Calculated properties

| Formula | System | Theory | Remark | Result |
|---|---|---|---|---|
| ZrHF3* → ZrF3* + H* step on Al-terminated D0₂₃-ZrAl3(110) | - | optB88-vdW//rev-vdW-DF2 | the same calculation in rev-vdW-DF2 missed its lab check | activation barrier from the adsorbed reactant 0.79 eV |
| alpha-BeO | Ag interstitial defect (Ag_i) | DD-RSH-CAM | a lower state may be missing; the guest may have taken a host atom's site; the carriers may be the host's own; a further charge may be stable; this method missed its lab check | lowest stable charge -1 e |
| OOH adsorbed on a (111) iridium surface already carrying 3.1 acetylacetonate groups per square nanometer | 1.61 nm² cell, acac: acetylacetonate | optB88-vdW//rev-vdW-DF2 | the same calculation in rev-vdW-DF2 missed its lab check on clean surfaces; the layer rearranges into a lower form than its reference; an adsorbed state may be short-lived; the layer has a lower arrangement that the search missed; the search may have missed a lower arrangement of the layer | formation energy (against H2O(g) and H2(g)) 3.36 eV |
| pristine InP (110) facet | surface P atom (bonded to 3 In, and to C of the adsorbate; 0.2 Å below the adsorbate-free surface's top heavy atom) beside intact adsorbed hexafluoroacetylacetone (enol), 0.68 nm⁻² coverage | r2SCAN ΔSCF on r2SCAN+rVV10 geometries | its lab check passed, but had no case like this | core-level P 2p3/2 binding energy (from the vacuum level of the adsorbate-free surface, calibrated to one measured line) 134.15 eV; core-level P 2p3/2 binding-energy shift (relative to the substrate's own line) 0.83 eV; initial-state part of the P 2p3/2 shift (relative to the substrate's own line) 0.63 eV; final-state (screening) part of the P 2p3/2 shift (relative to the substrate's own line) 0.20 eV |
| second transition state in the aqueous cleavage of the Si-O bond of Si(OH)2F-OH by F⁻ | 3 further explicit waters, etchant at 1 mol/L, associative path; at this point: Si-O breaks and H transfer | B3LYP-D4/C-PCM | - | magnitude of the imaginary frequency 113 cm-1 |
| amorphous SrTiO3 | reaction Sr-O + H2 → Sr-H + H-O of one molecule with one Sr-O bond, at one 2.47 Å bond picked for a low product, with the attacked Sr bonded to 8 O, and the leaving O to 1 Ti and 2 Sr at angles of 102° and 117° to the bond, at the transition state | r2SCAN+rVV10 | a learned potential made the glass; other bonds change too; reducing the cations instead may be far more favourable; the attacked bond doesn't fully break; a higher saddle may lie on the way | imaginary wavenumber with the rest of the glass held still 386 cm-1; distance from the attacked Sr to the leaving O 2.45 Å; distance from the attacked Sr to the molecule's attacking H 2.50 Å; distance from the molecule's attacking H to the transferred H 0.95 Å; distance from the leaving O to the transferred H 1.30 Å |
| Mo(110)-(2×1)-O, 0.5 ML O in threefold hollow sites | one impact of a neutral 25 eV Kr atom, normal incidence, aimed 0.1 Å from the highest Mo atom, on a line passing 1.77 Å from an O 1.1 Å above the top and 1.78 Å from an O 1.1 Å above the top, slab at 0 K | r2SCAN molecular dynamics | not checked against measurements; one trajectory, not a mean | number of the slab's bonds left broken (between the atoms that remain, after relaxing) 2; number of new bonds in the slab (between the atoms that remain, after relaxing) 2 |
| reaction EtCpH* → (EtCp)* + H* on Al-terminated NiAl(100) | EtCpH: 1-ethylcyclopentadiene | harmonic transition-state theory on optB88-vdW//rev-vdW-DF2 | the same calculation in rev-vdW-DF2 missed its lab check on barriers | log10 of the forward rate constant in s⁻¹ (200 °C) 4.2; log10 of the forward rate constant in s⁻¹ (300 °C) 6.0; log10 of the forward rate constant in s⁻¹ (400 °C) 7.2; log10 of the backward rate constant in s⁻¹ (300 °C, per site at unit coverages) 1.9; log10 of the reaction probability per collision from the gas (300 °C) 0.0 |